HSE06 on r2SCAN geometries predicts that ZnO (hexagonal, P63mc) with 6.25% Sb occupancy on the Zn site (2.6×10²¹ cm⁻³) (periodic array of neutral dopants, at the undoped r2SCAN lattice, site symmetry 1, no spin-orbit coupling) (remark: not checked against measurements; another form is close in energy, and other methods may prefer it; its carriers are neither clearly free nor bound) has a band velocity relative to the undoped band's (corrected for the array's band folding, conduction band, at the level that one electron per dopant would reach) of 0.81, a spectral weight kept by the unfolded band (conduction band, at the level that one electron per dopant would reach) of 68 %, a share of the band on Sb (conduction band, at the level that one electron per dopant would reach) of 12 % and a share of the band on the replaced atom before doping (conduction band, at the level that one electron per dopant would reach) of 2.7 %.
r2SCAN+rVV10 gives h-BN-like AlN with 66.7% Ga substitution on the cation sublattice, layers constrained to be planar (0 GPa, Ga32Al16N48 quasirandom supercell, single configuration) a volume per cation site of 21.25 Å³ and a c/a ratio of 1.370.
r2SCAN+rVV10 predicts that the reaction O-H* + SiH2(NEt2)2 → O-SiH2(NEt2)* + HNEt2 (first ligand exchange) on hydroxylated m-HfO2(-111) with 2.3 terminal and 2.3 bridging OH groups per nm² (1.31 nm² slab cell) (remark: the reference surface relaxed to a lower form) has a H-N distance at the transition state (a bond that the reaction forms) of 1.35 Å, a Si-O distance at the transition state (a bond that the reaction forms) of 1.77 Å, a O-H distance at the transition state (a bond that the reaction breaks) of 1.17 Å, a Si-N distance at the transition state (a bond that the reaction breaks) of 1.83 Å and a lower bound on the transition state's imaginary frequency of 567 cm-1.
RPBE predicts that an intact In–O bond close to the interface between amorphous SiO2 and the amorphous InGaZnO4 beneath it (model 2) (0.4 Å into the amorphous SiO2 from interface 1, total charge 0, reaction: In-O + H2O → In-OH + H-O) (remark: one path at one site in one model; the bonds that change differ from those named; an end point may not be fully relaxed; the path dips below its end; not checked against measurements) has a reverse barrier of 0.09 eV.
LAK on r2SCAN geometries gives an O atom (neighbours Zn at 1.98 Å (which has 4 O), In at 2.06 Å (5 O), Zn at 2.07 Å (4 O), In at 2.17 Å (5 O); 3.47 Å from the defect) at an O vacancy (charge +2; the missing O was bonded to 1 In and 3 Zn; nearest metals Zn at 1.7 Å, In at 2.0 Å, Zn at 2.6 Å, Zn at 3.1 Å and Zn at 3.2 Å) in amorphous In-Zn oxide (In:Zn = 1:3) (remark: such values missed their lab check; a learned potential made the glass) a quadrupole coupling C_Q of ¹⁷O of -2.24 MHz and a field-gradient asymmetry η of 0.75.
r2SCAN predicts that a Si dangling bond with three Si back-bonds in the near-interface region of Si(001) covered by Al2O3 (0.9 Å into the Si from interface 1, the upper (001) face of Si against Al2O3, Fermi level at the VBM of Si, against H2 molecules) (remark: one site in one model; not checked against measurements) has a formation energy from the H-passivated site (charge +1) of 1.02 eV, a formation energy from the H-passivated site (charge 0) of 0.82 eV and a formation energy from the H-passivated site (charge -1) of 1.20 eV.
ωB97X-D3(BJ) gives gaseous NbH2 (name: niobium dihydride) a zero-point energy of 0.251 eV.
r2SCAN predicts that W segregant at the Σ3 (112)[1-10] STGB in bcc Mo (one impurity atom per 0.73 nm²) (remark: not checked against measurements) has a free-surface segregation energy from a substitutional site in bulk Mo (negative if bound) (solute left where the cleavage finds it) of 0.35 eV.
rev-vdW-DF2 gives the reaction CH2CHCHCH* → CH2CHCHC* + H* on Rh(111) (remark: not checked against measurements) a reaction energy (each species adsorbed separately) of -0.17 eV.
HSE06-D3(BJ)//r2SCAN+rVV10 gives the reaction O-[C3H9Si]* + HfI4 → O-HfI3* + [C3H9Si]I at a full inhibitor layer of (dimethylamino)trimethylsilane (bound by SiMe3(NMe2) + H* → SiC3H9* + C2H7N; 2.8 per nm²) on amorphous SiO2 with 4.1 OH per nm² (1.45 nm² cell) (remark: not checked against measurements; one patch of a glass that a learned potential made; the slab has a lower form) a transition-state energy (relative to the separated reactants) of 1.32 eV, an activation barrier (from the adsorbed state) of 1.99 eV, a reaction energy (from the separated reactants to the adsorbed products) of -0.52 eV and a reaction energy (from the separated reactants to the separated products) of -0.70 eV.
scalar-relativistic r2SCAN gives the B + Pd system (two neutral atoms in free space) (lowest-energy state found, zero impact parameter, as a function of c.m. collision energy) (remark: not checked against measurements) a distance of closest approach (at 1 eV) of 1.311 Å, a distance of closest approach (at 3 eV) of 1.260 Å, a distance of closest approach (at 10 eV) of 1.145 Å, a distance of closest approach (at 30 eV) of 0.987 Å, a distance of closest approach (at 100 eV) of 0.786 Å and a distance of closest approach (at 300 eV) of 0.588 Å.
rev-vdW-DF2//r2SCAN+rVV10 gives the reaction Ru(tmm)(CO)3 → Ru(tmm)(CO)2* + CO (Ru(tmm)(CO)3 = tricarbonyl(trimethylenemethane)ruthenium) at a full inhibitor layer of acetylacetone (enol) (bound by Hacac + OH* → C5H7O2* + H2O; 2.8 per nm²), less one molecule per cell, on Cu2O(100) with 5.6 bridging OH/nm² (model of native copper oxide) (lateral cell area: 1.43 nm²) (remark: not checked against measurements; from a constrained structure, not a true saddle) a transition-state energy (relative to the separated reactants) of 1.34 eV, an activation barrier (from the adsorbed state) of 1.85 eV and a shift of the transition-state energy by the inhibitor (inhibited less uninhibited surface, each at its best site) of 0.42 eV.
rev-vdW-DF2 predicts that N_ad on the Al/Ir-terminated (110) facet of IrAl has a shortest bond from adsorbate N to surface Al of 1.85 Å and a shortest bond from adsorbate N to surface Ir of 2.23 Å.
r2SCAN ΔSCF on r2SCAN+rVV10 geometries gives a C atom (in C2H10HfN3; bonded to 3 H and N; one of 2 alike) of the adsorbed product of the step N-Hf(NH2)(NMe2)2* + NH3 → N-Hf(NH2)2(NMe2)* + HNMe2 (earlier: Hf(NMe2)4 binds at N-H and loses NMe2 as HNMe2, then NH3 replaces the grafted group's NMe2 with NH2, releasing HNMe2) on β-Si3N4(0001) (6.0 NH2/nm², 6.0 NH/nm²) (areal coverage of 0.67 per square nanometer) (remark: its lab check passed, but had no case like this; the product may have lower forms) a core-level C 1s binding energy (from the vacuum level of the adsorbate-free surface, calibrated to one measured line) of 289.14 eV.
DD-PBE0 on r2SCAN geometries predicts that an excess Cu atom in non-crystalline Al2SiO5 (defect charge +1, EF at mid-gap, mean over cells (lowest-energy site in each)) (remark: not checked against measurements; a learned potential made the glass) has a solution energy (against a free Cu atom) of -2.64 eV.
HSE06 ΔSCF on r2SCAN+rVV10 geometries gives a Cl atom (bonded to Ga of the surface; accepting 2 H bonds from O) of reacted SiCl4 (split into Cl3Si (on O) and Cl (on Ga)) on amorphous InGaZnO4 surface with OH at an areal density of 6.9 nm⁻² (areal coverage of 0.86 per square nanometer) (remark: not checked against measurements; one small patch, and a learned potential made the glass; the surface is metastable, as it has a lower form; other products may be lower) a core-level Cl 2p3/2 binding-energy shift (relative to Cl bonded to Si in gaseous SiCl4) of -3.68 eV.